Simulation summary

Task: estimate the ωB97M-V//ωB97X-D3(BJ) result for the gas-phase ion-pair formation e⁻ + TiEtCl → TiEt⁺ (rearranged) + Cl⁻ + e⁻ (remark: not checked against measurements).
Answer: thermochemical threshold E_th(0 K) 7.34 eV

Task: estimate the B2GP-PLYP-D3(BJ)//ωB97X-D3(BJ) result for the gas-phase DEA reaction AsO2I + e⁻ → AsOI + O⁻ (remark: not checked against measurements).
Answer: thermochemical threshold E_th(0 K) 1.59 eV

Q: What does r2SCAN-D4//ωB97X-D3(BJ) give for the gas-phase ion-pair formation e⁻ + Ge(NH2)3 → Ge(NH2)2⁺ + NH2⁻ + e⁻ (remark: not checked against measurements)?
A: The thermochemical threshold E_th(0 K) is 9.45 eV.

Q: What does CCSD(T)//ωB97X-D3(BJ) give for the gas-phase dissociative electron attachment e⁻ + TiCl2(OH) → TiCl2 + OH⁻ (remark: not checked against measurements)?
A: The thermochemical threshold E_th(0 K) is 3.33 eV.

Task: estimate the CCSD(T)//ωB97X-D3(BJ) result for the gas-phase dissociative ionization e⁻ + CClI → CI + Cl⁺ + 2 e⁻.
Answer: thermochemical threshold E_th(0 K) 16.23 eV

Task: estimate the r2SCAN-D4//ωB97X-D3(BJ) result for the gas-phase reaction e + SiF2I → SiFI + F⁺ + 2e (remark: not checked against measurements).
Answer: thermochemical threshold E_th(0 K) 22.43 eV

Q: What does ωB97M-V//ωB97X-D3(BJ) give for the MnOCl⁻ + Cl dissociation channel of electron attachment to an isolated MnOCl2 molecule (remark: not checked against measurements; the double hybrid and the other functionals disagree)?
A: The thermochemical threshold E_th(0 K) is 0.10 eV.

Task: estimate the CCSD(T)//ωB97X-D3(BJ) result for the gas-phase dissociative electron attachment e⁻ + ClNO → NCl + O⁻ (remark: not checked against measurements).
Answer: thermochemical threshold E_th(0 K) 3.87 eV

Q: What does ωB97M-V//ωB97X-D3(BJ) give for the NF2⁻ + H dissociation channel of electron attachment to an isolated NHF2 molecule (remark: not checked against measurements)?
A: The thermochemical threshold E_th(0 K) is 2.00 eV.

Task: estimate the PBE0-D3(BJ)//ωB97X-D3(BJ) result for the gas-phase ion-pair formation e⁻ + AlCl2(OiPr) → AlCl(OiPr)⁺ (rearranged) + Cl⁻ + e⁻ (remark: not checked against measurements).
Answer: thermochemical threshold E_th(0 K) 8.47 eV

Task: estimate the ωB97M-V//ωB97X-D3(BJ) result for the ionizing electron–SiH3(CF3) collision in the gas phase that yields the SiH3 cation, a neutral CF3 fragment and 2 free electrons (remark: not checked against measurements).
Answer: thermochemical threshold E_th(0 K) 11.70 eV

Task: estimate the CCSD(T)//ωB97X-D3(BJ) result for the gas-phase DEA reaction Si2Cl6 + e⁻ → Si(SiCl3)Cl2 + Cl⁻ (remark: not checked against measurements).
Answer: thermochemical threshold E_th(0 K) 1.08 eV